First-principles data

When the reaction MoOCl4* → MoCl4* + O* on Mo(110) precovered with 23.2 B per nm² (1.12 nm² cell) is calculated with optB88-vdW//rev-vdW-DF2 (remark: the same calculation in rev-vdW-DF2 missed its lab check on clean surfaces' barriers; an earlier saddle may be higher; it binds differently on the clean surface), the transition-state destabilization relative to the clean surface, both energies referenced to the gas (positive = less stable) is 4.72 eV.
We ran r2SCAN+rVV10//rev-vdW-DF2 on the reaction Ru(C6H6)(tmm)* → Ru(CH2C(CH)CH2)(C6H6)* + H* on Ru(0001) precovered with 12.6 O per nm² (1.59 nm² cell, tmm: trimethylenemethane) (remark: the same calculation in rev-vdW-DF2 missed its lab check on clean surfaces' barriers; the barrier may be too low, as DFT didn't follow the whole path; it binds differently on the clean surface; the clean surface's cell may differ in width) and found that its transition-state destabilization relative to the clean surface, both energies referenced to the gas (positive = less stable) is 1.03 eV.